Calculated properties

When intact adsorbed Pt(MeCp)Me3 on pristine GaAs(110) (coverage 0.74 per nm²) is calculated with r2SCAN on r2SCAN+rVV10 geometries (remark: partly dissociated, with a bond stretched by over 18%), the ΔE_vac relative to the adsorbate-free surface is -0.58 eV.
When an extra Fe atom in organosilicate glass (SiCOH) with two methyl groups to three Si (charge +1, Fermi level at mid-gap, mean over cells' lowest sites) is calculated with r²SCAN (remark: not checked against measurements; the glass is a bond-switching model), the E_sol (ref. bulk Fe) is 3.02 eV and the dissolution energy with respect to a free Fe atom is -1.60 eV.
When Al on Hf's site next to interstitial Cu in monoclinic HfO2 [P21/c] (charge -1, spin 1/2, about C1 symmetry, nucleus: O with 1 Al at 1.89 Å, 1 Cu at 1.95 Å and 2 Hf at 2.12 to 2.16 Å, 1.95 Å from the atom with the most spin) is calculated with HSE (remark: this charge is never the stable one; the sign means little, as η is near 1), the e²qQ/h for ¹⁷O is -1.87 MHz and the η is 0.94.
We ran PBEsol ΔSCF on r2SCAN+rVV10 geometries on a C atom (bonded to 3 C and Ru; one of 3 alike) of intact adsorbed (2,4-dimethylpentadienyl)(ethylcyclopentadienyl)ruthenium on dried amorphous SiO2, with strained, exposed Si and 1.4 free OH per nm² (coverage 0.69 per nm²) (remark: not checked against measurements; one small patch, and a learned potential made the glass; the surface is metastable, as it has a lower form) and found that its core-level C 1s binding-energy shift (relative to C bonded to 3 C and Ru in gaseous Ru(EtCp)(dmpd), a mean over 3 such atoms) is 1.68 eV.
When an O atom (neighbours Ga at 1.89 Å (which has 5 O), In at 2.06 Å (5 O), In at 2.20 Å (5 O); 2.24 Å from the defect) at an O vacancy holding one H (charge -1; as H on metal; the missing O was bonded to 2 In and 1 Ga; nearest metals Ga at 1.9 Å, In at 2.3 Å, In at 2.3 Å, In at 3.3 Å and In at 3.5 Å) in amorphous phase of In-Ga-Zn-O with 3:2:1 cation stoichiometry is calculated with HSE06 on r2SCAN geometries (remark: such values missed their lab check; a learned potential made the glass; it may ionize in a larger cell; metals trap two of the electrons, and in HSE06 such forms are almost never as stable as charge +1), the nuclear quadrupole coupling constant C_Q of ¹⁷O is -3.99 MHz and the quadrupole asymmetry parameter η is 0.86.
We ran GGA-PBEsol on a single Rh atom adsorbed on Hf(0001) and found that its closest Hf separation at the diffusion saddle point (lowest-barrier hop) is 2.49 Å, its adatom height at the transition state of the easiest hop, relative to the clean surface's outermost atom is 1.78 Å and its adatom spin moment magnitude (Hirshfeld) at the lowest-barrier hopping saddle point is 0.00 μ_B.
When an O atom (bonded to 2 Ga and 1 Zn; 2.33 Å from the defect) at an O vacancy with one H 4.4 Å away (charge +1; as H on metal; the missing O was bonded to 2 Ga and 1 Zn; the metals nearest to the vacant site are Ga at 1.8 Å, Ga at 2.0 Å, Zn at 2.7 Å, Zn at 2.9 Å and Zn at 3.2 Å) in a-InGaZnO4 cooled at a rate of 3 × 10¹² K/s is calculated with LAK on r2SCAN geometries (remark: such values missed their lab check; a learned potential made the glass; the sign means little, as η is near 1), the nuclear quadrupole coupling constant C_Q of ¹⁷O is -5.12 MHz.
We ran r²SCAN on Fe on Rh's site in RhAl [Pm-3m] and found that its q_Bader(Fe) is -1.50 e, its μ(Fe) is 0.81 μ_B, its relaxation volume is -3.2 Å3, its closest Fe-Al contact is 2.52 Å and its closest Fe-Rh contact is 2.99 Å.
When an In atom (bonded to 5 O; 3.09 Å from the defect) at interstitial H (charge +1; as a hydroxyl; nearest metals In at 2.6 Å, In at 2.7 Å, In at 2.7 Å, In at 3.0 Å and In at 3.1 Å) in amorphous In-Ga-Zn oxide (In:Ga:Zn = 4:1:1) is calculated with LAK on r2SCAN geometries (remark: such values missed their lab check, which had only other elements; a learned potential made the glass), the C_Q (e²qQ/h) of ¹¹⁵In is 346 MHz.
When Ni solute in hexagonal Pd2Si [P-62m] (rich limits set by the pure elements or spontaneous vacancies, ignoring other compounds) is calculated with RPBE on r2SCAN geometries (remark: not checked against measurements; this route is in doubt), the equilibrium activation energy for diffusion by the interstitial mechanism, relative to its most stable site (Pd-rich limit) is 1.99 eV and the equilibrium activation energy for diffusion by the interstitial mechanism, relative to its most stable site (Si-rich limit) is 2.61 eV.
When Cl migration by the interstitial mechanism in NbN [P-6m2] (at rest Cl takes a site of N and pushes that atom out) is calculated with r2SCAN+rVV10 on rescaled r2SCAN geometries (remark: not checked against measurements; the small cell strains the interstitial, raising its energy; the small cell strains the saddle, raising its energy; a lower path may have been missed; reaching this path from the most stable site may cost more), the activation barrier for 3D migration neglecting zero-point vibrational energy is 4.16 eV and the activation energy for three-dimensional migration including r2SCAN zero-point energy is 4.15 eV.
We ran r²SCAN on tetragonal IrO2 [P4_2/mnm] (rutile-type structure, in shear on (001) along [010], other stresses relaxed) (remark: run without spin, though a magnetic state lies lower at the highest stress) and found that its shear-induced dilatation at 1.4% shear strain is 0.0 %, its shear-induced dilatation at 3.5% shear strain is 0.0 %, its shear-induced dilatation at 7% shear strain is -0.2 %, its shear-induced dilatation at 10.5% shear strain is -0.4 %, its shear-induced dilatation at 14% shear strain is -0.8 % and its shear-induced dilatation at 17.5% shear strain is -1.5 %.
When the loss of one N atom from adsorbed HCN to the Si/Ti-terminated Ti5Si3(0001) surface, leaving CH* and N* is calculated with harmonic transition-state theory on RPBE//rev-vdW-DF2 (remark: the program warned about an electronic state; an adsorbed atom has sunk below the surface), the log10 of the backward rate constant in site⁻¹ s⁻¹ at 300 °C and unit coverages is -17.8.
When Si on a lattice site (Si_Ag) in cubic Ag [Fm-3m] is calculated with RPBE on r2SCAN geometries (remark: not checked against measurements), the solution energy of Si relative to bulk Si is 0.90 eV.
When Ag in an interstitial position (Ag_i) in ordered Hf0.5Zr0.5O2 [P2_1] (an ordered alloy) is calculated with HSE (remark: the guest may have taken a host atom's site; this charge state isn't settled), the distance between Ag and its nearest neighbor O in the -3 charge state is 2.33 Å.
We ran DD-r2SCAN on Hf on Al's site in wurtzite AlN [P63mc] (net spin 1 μB at charge 0 and 2 μB at charge -1) (remark: the spin is unsure; such values missed their lab check) and found that its vertical defect-to-conduction-band transition energy, initial charge -1 is 1.67 eV and its photon energy of vertical emission on hole capture at charge -1, if radiative is 4.98 eV.